With rVV10, we obtain for CTe2 (space group Pbcn) a volume of 33.7 Å³ per atom.